Simulation summary

Calculations on the band of the O-H stretch of hydrogen-bonded OH bonded to Si (the higher in wavenumber of 2 such; one mode per cell) at the reacting site after the step O-H* + SiMe3(OMe) → O-SiMe2(OMe)* + CH4 on OH-terminated α-cristobalite SiO2(101) with 4.9 single Si-OH groups per nm² (1.6 nm² cell) with PBEsol (remark: not checked against measurements; the product may have lower forms) yield an absolute IR intensity A per cell (E-field perpendicular to the surface) of 220 km/mol.